formula; space group; case; functional; remark; result
bare NiSi(010), in the setting Pnma, whose b is the shortest axis; -; "surface Si atom (bonded to 4 Ni and Si, and to Si of the adsorbate; 0.2 Å above the adsorbate-free surface's top heavy atom) beside reacted SiMe3Cl (split into C3H9Si (on Si) and Cl (on Si)), coverage 0.89 per nm²"; r²SCAN ΔSCF on r²SCAN+rVV10 geometries; "its lab check passed, but had no case like this; the thin slab distorts; the surface is metastable, as it has a lower form; other products may be lower"; "Si 2p3/2 binding energy (referenced to the Fermi level, calibrated to one measured line) 98.87 eV; ΔE_B(Si 2p3/2) relative to the substrate line -0.69 eV; Si 2p3/2 CLS in the initial-state approximation, relative to the substrate peak -0.69 eV; core-hole screening contribution to the Si 2p3/2 BE shift relative to the substrate signal 0.00 eV"
α-quartz SiO2; P3221; C on O's site next to N on O's site, charge 0, spin 1/2, about C1 symmetry, nucleus: Si with 4 O at 1.61 Å, 4.4 Å from the atom with the most spin; PBEsol on HSE06 geometries; -; local spin population from Voronoi analysis 0.003 electrons
β-Si3N4(0001) with 6.0 OH and 6.0 NH per nm²; -; butanal adsorbed, 1.50 nm² cell; transition-state theory on ωB97M-V//r²SCAN+rVV10; "not checked against measurements; the slab has a lower form"; "Arrhenius E_a for molecular desorption at 250 °C 0.68 eV; decadic logarithm of the molecular desorption rate constant in s⁻¹ at 150 °C 8.7; decadic logarithm of the molecular desorption rate constant in s⁻¹ at 250 °C 10.2; decadic logarithm of the molecular desorption rate constant in s⁻¹ at 350 °C 11.2; decadic logarithm of the molecular desorption rate constant in s⁻¹ at 450 °C 12.0"
Si–O bond cleavage in Si(OH)F2-OSiH3 (SiO2 cluster model) by acetic acid in aqueous solution; -; microsolvated by 3 extra waters, 1 mol/L etchant, associative route; LC-ωPBE-D3(BJ)/SMD//B3LYP-D4; "this method missed its lab check; in ωB97M-V/SMD it lies below a neighboring minimum, so is no barrier from that side"; Gibbs free energy of the first transition state (Si-O bond formation) relative to the separated reactants at 25 °C 35.3 kJ mol⁻¹
amorphous indium gallium zinc oxide with an atomic ratio of In:Ga:Zn = 1:3:2; -; "O atom (bonded to 1 In and 2 Ga; 2.54 Å from the defect) at an O vacancy holding two H (charge 0; as two H on metals; the missing O was bonded to 2 In, 1 Ga and 1 Zn; nearest metals In at 1.6 Å, Ga at 1.8 Å, Zn at 2.7 Å, In at 3.3 Å and Ga at 3.8 Å)"; r²SCAN; "not checked against measurements; a learned potential made the glass; the structure isn't a minimum in HSE06; includes a lasting rearrangement of the glass; with the core hole its sign may differ"; "O 1s binding energy shift in the initial-state approximation, relative to the O mean in the pristine film -0.35 eV; O 1s binding energy shift in the initial-state approximation, relative to the same atom without the defect -0.02 eV"
Si(OH)3-NH2 (silicon nitride cluster model) + OH⁻ in water at the first intermediate of Si-N cleavage; -; "1 further explicit water, etchant at 1 mol/L, associative path; at this point: adduct"; B3LYP-D4/C-PCM; -; d(Si–N) for the bond to the leaving group 1.768 angstrom
Si-O bond-breaking step in wet etching of Hf silicate by aqueous HF2⁻ (cluster model Si(OH)3-OHf(OH)3); -; microsolvated by 3 extra waters, 1 mol/L etchant, associative route; ωB97M-V/SMD//B3LYP-D4; "this method missed its lab check; the metal has fewer neighbors than in many solids, so may react far more easily than its film; the metal may hold too few waters; forms with a further bridge, which can be much lower, were left out"; "Gibbs free energy barrier at 25 °C (largest rise from the reactants or any preceding minimum) 51.5 kJ mol⁻¹; log10 k (Eyring, per bond, k in s⁻¹, 25 °C, 1 M etchant) 3.8"
gaseous Mo(NtBu)H; -; name: (tert-butylimido)hydridomolybdenum; ωB97M-V//ωB97X-D3(BJ); not checked against measurements; "ionisation energy (vertical) 7.42 eV; adiabatic ionisation energy 6.51 eV; EA_vert 0.83 eV"
Zr3Al; Pm-3m; off-center Cl on Zr's site; RPBE + defect scattering theory; not checked against measurements; residual resistivity per atomic percent in the dilute limit 40.0 μΩ cm per at.%
Gd-doped polar orthorhombic ZrO2 (Pca2₁) with Gd on 6.25% of cation sites and charge-compensating vacancies on 1.56% of O sites; -; -3% biaxially strained (001) film, disorder represented by a single Zr30Gd2O63 SQS, concerted polarization flip via Pbcm as the oxygens pass between cations from one side of their plane to the other; r²SCAN+rVV10; "this method missed its lab check; real films switch at far lower fields"; "forward-switching intrinsic E_c, from the steepest gradient of the energy–polarization path 17.7 MV/cm; intrinsic coercive field for backward switching, from the steepest slope of the energy path 14.6 MV/cm"
Si–C bond cleavage in Si(OH)3-C(SiH3)3 (SiC or SiCO cluster model) via acid hydrolysis with H3O⁺ in water; -; microsolvated by 3 extra waters, 1 mol/L etchant, associative route; ωB97M-V/SMD//B3LYP-D4; "this method missed its lab check; the change with temperature is unreliable; probably too high, as the hydronium must stay beside the bond"; "Gibbs free energy barrier at 80 °C (largest rise from the reactants or any preceding minimum) 188.4 kJ mol⁻¹; log10 k (Eyring, per bond, k in s⁻¹, 80 °C, 1 M etchant) -15.0; Gibbs free energy barrier at 160 °C (largest rise from the reactants or any preceding minimum) 205.8 kJ mol⁻¹; log10 k (Eyring, per bond, k in s⁻¹, 160 °C, 1 M etchant) -11.9"
ZnF* → Zn* + F* on Ir(111); -; -; RPBE//rev-vdW-DF2; -; reaction barrier measured from the adsorbed reactant 1.03 eV
fluorinated β-Ga2O3(010) with 11.6×10¹⁴ F/cm²; -; ligand transfer F* + SiCl4 → Cl* + SiFCl3, which hands Cl to a top Ga atom (originally bonded to 3 F and 2 O), surface area of 1.37 nm² per cell; transition-state theory on rev-vdW-DF2//r²SCAN+rVV10; "r2SCAN+rVV10 missed its lab check on barriers; the surface is metastable, as it has a lower form"; "log10 of the rate in s⁻¹ at which a free site reacts over the barrier with the gas at 1 Torr, 150 °C 1.2; log10 of the rate in s⁻¹ at which a free site reacts over the barrier with the gas at 1 Torr, 250 °C 1.1; log10 of the rate in s⁻¹ at which a free site reacts over the barrier with the gas at 1 Torr, 350 °C 1.0; log10 of the first-order rate constant in s⁻¹ for reaction of the adsorbed reactant at 150 °C 8.4; log10 of the first-order rate constant in s⁻¹ for reaction of the adsorbed reactant at 250 °C 9.2; log10 of the first-order rate constant in s⁻¹ for reaction of the adsorbed reactant at 350 °C 9.8"
AlBr on the (321) surface of molybdenum; -; -; detailed balance with unit sticking on optB88-vdW//rev-vdW-DF2; "the same calculation in rev-vdW-DF2 missed its lab check on binding energies; some starts fell apart, so it may be short-lived"; "common logarithm of the desorption rate coefficient k_des in s⁻¹ at 200 °C -22.0; common logarithm of the desorption rate coefficient k_des in s⁻¹ at 300 °C -15.4; common logarithm of the desorption rate coefficient k_des in s⁻¹ at 400 °C -10.7"
reaction Al(C2H5)2(acac)* → Al(C2H5)(acac)* + C2H5* on Al/Rh-terminated RhAl(110); -; acac: acetylacetonate; rev-vdW-DF2; DFT didn't follow the whole path; "breaking Al-C bond distance at the TS 2.12 angstrom; imaginary frequency of the transition state (magnitude, rigid slab) 52 cm-1; net Bader charge of the adsorbate at the transition state -1.02 e; ΔE_ZPE‡ for the forward reaction 0.02 eV"
HfO2 in the centrosymmetric orthorhombic Pbcn structure with yttrium and gadolinium substituting for 3.12% and 3.12% of the cations, respectively, and charge-balancing vacancies at 1.56% of the oxygen positions; -; no applied stress, one SQS realization with cell contents Hf30YGdO63; PBEsol; not checked against measurements; "pseudocubic short-axis length 4.955 angstrom; second-longest pseudocubic lattice parameter 5.202 angstrom; pseudocubic long-axis length 5.663 angstrom"
reaction RuO(cymene)* → Ru(cymene)* + O* on Ru(10-15); -; cymene: p-cymene; harmonic transition-state theory on rev-vdW-DF2; "this method missed its lab check on barriers; the barrier may be far too high, as the path may not begin at the reactant's lowest pose"; log10 of the reverse rate constant in s⁻¹ at 300 °C, per site at unit coverages 3.6
HfZrO4; P21; interstitial P, an ordered alloy; HSE06; "a lower state may be missing; an unsure finite-size correction; the host's gap may be too narrow; this method missed its lab check"; "(+5/+3) defect level above the top of the valence band 2.69 eV; (+5/+3) defect level below the bottom of the conduction band 3.06 eV"
H2S on the bare TiC(100) surface; -; coverage 0.82 per nm², reacted: split into SH (on C and Ti) and H (on C), 1 S-H bond opened; rev-vdW-DF2; "the same calculation in r2SCAN+rVV10 missed its lab check; other products may be lower"; energy change on reactive adsorption of the gas-phase molecule (negative if exothermic) -0.97 eV
amorphous indium gallium zinc oxide with an atomic ratio of In:Ga:Zn = 2:1:2; -; "Zn atom (bonded to 4 O; 3.37 Å from the defect) at interstitial H (charge +1; as a hydroxyl; nearest metals Zn at 2.5 Å, Zn at 2.5 Å, Zn at 2.5 Å, In at 2.6 Å and In at 2.7 Å)"; LAK on r²SCAN geometries; "such values missed their lab check; a learned potential made the glass; the structure isn't a minimum in HSE06; the sign means little, as η is near 1"; C_Q(⁶⁷Zn) 17.9 MHz
LiNbO3-type LiTaO3; -; Y_Ta; DD-RSH-CAM; a further charge may be stable; "most positive stable charge state 4 e; lowest stable charge state -2 e"
(La, Na) co-doped Ruddlesden-Popper Sr2TiO4 (2 La and 2 Na on Sr sites per 4 formula units); -; lowest arrangement found, stress-free, space group Cmm2, the ideal Ruddlesden-Popper cell's axes a ≤ b, single domain at 0 K and fixed strain; r²SCAN+rVV10 with PBEsol's Born charges and ε∞; "this method missed its lab check; the cell is polar, so this may be a frozen ferroelectric's response"; "dielectric constant along a between fields of ±1 MV/cm 49.4; electric-field-induced polarisation in the a direction at 1 MV/cm 4.29 μC/cm2; W_st (1 MV/cm, E ∥ a) 2.13 J/cm³"
m-ZrO2; -; O_i-H_i, charge -1, atom: O with 1 H at 0.97 Å, 3 Zr at 2.19 to 2.38 Å and 6 O at 2.32 to 2.65 Å, part of the defect; PBEsol ΔSCF on r²SCAN geometries; such values missed their lab check; O 1s core-level shift with respect to the site-averaged pristine bulk value 0.73 eV
tetragonal (P42/nmc) Hf0.5Zr0.5O2; -; clamped to the polar phase's (111) plane at -2% biaxial strain, in its own lowest orientation, one quasi-random Hf16Zr16O64 cell; LDA; "the same calculation in r2SCAN+rVV10 missed its lab check; the tetragonal cell is distorted, and is tetragonal only on average"; "average clamped static dielectric constant 23.2; static ε_zz at fixed strain, z along the film normal and the fourfold axis at about 55° to z 20.4; lowest eigenvalue of the clamped static dielectric tensor 17.1; intermediate principal static dielectric constant at constant strain 23.3; ε_max^S (static, largest principal value) 29.1"